| Crystal | Case | Method | Remark | Segregation energy from the WSi₂ lattice interior, interstitial reference site (negative = stable segregation) [eV] |
|---|---|---|---|---|
| interstitial B atom at the (211) twin interface of WSi₂ (C11b) | most stable interstitial site, solute coverage of 1 atom per 0.85 nm² | r2SCAN | not checked against measurements | -1.71 |